Computed values

compound & symmetry & functional & formation energy [eV/atom] \\
\hline
Co$_3$Ni$_3$Pt$_2$ & Pm, no. 6 & SevenNet-0 (machine-learned potential) & 0.05 \\
GePd$_2$Pt$_2$V & Pmmm, no. 47 & PBEsol & -0.22 \\